Calculated properties

- amorphous SiO2 with 4.1 OH per nm², etch step (*O)3Si(OH) + HF(g) + H2O(g) → (*O)2SiF(OH) + *OH + H2O(g) (HF breaking the Si-O back bond, with H2O as the proton's relay), at a site where one Si atom starts bonded to O at 1.60, O at 1.63, O at 1.64, O at 1.64 Å, 1.45 nm² cell: transition-state theory on ωB97M-V//r²SCAN+rVV10 with a CCSD(T) cluster correction (remark: r2SCAN+rVV10 missed its lab check on barriers; a higher saddle may lie on the way; one patch of a glass that a learned potential made; one site of one small amorphous model; the products lie above the transition state; the surface is metastable, as it has a lower form) log10 of the rate constant of crossing the barrier in s⁻¹ (from the adsorbed state, 25 °C) -5.6, log10 of the rate constant of crossing the barrier in s⁻¹ (from the adsorbed state, 250 °C) 2.2, log10 of the rate constant of crossing the barrier in s⁻¹ (from the adsorbed state, 600 °C) 6.3